## L12 Ni3Ge, (111) surface, d_slab = 6.1 Å
r²SCAN results
surface energy σ: 1.78 J m⁻²

## HfZrCuSi4 [Cmcm], (001) surface, 9.1 Å film
HISS results
remark: doubtful: it includes the strain energy of another functional's geometry
surface energy σ: 2.02 J m⁻²

## MgSnPAs [Cc], (010) surface, 12.7 Å film
optPBE-vdW results
remark: doubtful: it includes the strain energy of another functional's geometry
surface energy σ: 0.72 J m⁻²

## RbNaO [P4/nmm, no. 129], (100) surface, d_slab = 10.1 Å
HSE06 results
surface energy σ: 0.39 J m⁻²

## NbPtGe [P21/m, no. 11], (010) surface, d_slab = 7.8 Å
HSE06 results
remark: doubtful: it includes the strain energy of another functional's geometry
surface energy σ: 1.98 J m⁻²

## CaRuAsF [P4/nmm], (100) surface, 4.0 Å film
PET-MAD-S 1.6 (machine-learned potential) results
surface energy σ: 1.25 J m⁻²

## Li2RuSnO6 [Pnn2], (100) surface, 9.8 Å film
GGA-PBEsol results
remark: doubtful
surface energy σ: 0.56 J m⁻²

## KBiO2 [C2/c, no. 15], (100) surface, d_slab = 6.4 Å
TPSS results
remark: doubtful: it includes the strain energy of another functional's geometry
surface energy σ: 0.39 J m⁻²

## CN [Pnnm, no. 58], (010) surface, d_slab = 15.8 Å
LDA results
remark: doubtful: it includes the strain energy of another functional's geometry
surface energy σ: 2.30 J m⁻²

## CaMg3 [P63/mmc], (10-11) surface, 15.7 Å film
GGA-PBEsol results
surface energy σ: 0.71 J m⁻²

## Ag5Se4 [I4/m, no. 87], (001) surface, d_slab = 8.6 Å
PET-MAD-S 1.6 (machine-learned potential) results
surface energy σ: 0.21 J m⁻²

## Hf3Zn2In [P4/mmm], (101) surface, 11.7 Å film
mBEEF results
remark: doubtful: it includes the strain energy of another functional's geometry
surface energy σ: 1.78 J m⁻²

## Ag2Cu3 [P4/mmm], (100) surface, 6.9 Å film
GGA-PBEsol results
surface energy σ: 1.50 J m⁻²

## La6In2Al [P-62m, no. 189], (10-10) surface, d_slab = 21.9 Å
r²SCAN results
surface energy σ: 0.88 J m⁻²

## ordered GaP0.5Sb0.5 [C2/m, no. 12], (010) surface, d_slab = 3.7 Å
PET-OMat-S (machine-learned potential) results
remark: doubtful
surface energy σ: 0.34 J m⁻²

## NaHF2 [Pnnm, no. 58], (001) surface, d_slab = 6.9 Å
HSE06 results
surface energy σ: 0.28 J m⁻²

## ordered Hf0.5Zr0.5AsS [Imm2, no. 44], (100) surface, d_slab = 3.6 Å
r2SCAN+SOC results
remark: doubtful: it includes the strain energy of another functional's geometry
surface energy σ: 1.00 J m⁻²

## PtNiSi [P4/nmm], (001) surface, 12.0 Å film
MACE-MPA-0 (machine-learned potential) results
surface energy σ: 1.68 J m⁻²

## La2RhGa [P21/m], (010) surface, 5.9 Å film
PET-OMAD-S (machine-learned potential) results
surface energy σ: 0.85 J m⁻²

## Ta2RuPt [C2/m, no. 12], (001) surface, d_slab = 9.7 Å
AM05 results
remark: doubtful: it includes the strain energy of another functional's geometry
surface energy σ: 2.65 J m⁻²

## Pb3SnSe4 [C2/m, no. 12], (010) surface, d_slab = 4.3 Å
LDA results
remark: doubtful: it includes the strain energy of another functional's geometry
surface energy σ: 0.34 J m⁻²

## LaYSeS [R3m, no. 160], (11-20) surface, d_slab = 12.1 Å
GGA-PBEsol results
surface energy σ: 1.06 J m⁻²

## In3AlN2As2 [Cm], (010) surface, 5.5 Å film
r2SCAN+rVV10 results
remark: doubtful: it includes the strain energy of another functional's geometry
surface energy σ: 0.75 J m⁻²

## Mg4CuO5 [I4/mmm, no. 139], (110) surface, d_slab = 6.3 Å
HSE06 results
remark: doubtful: it includes the strain energy of another functional's geometry
surface energy σ: 0.79 J m⁻²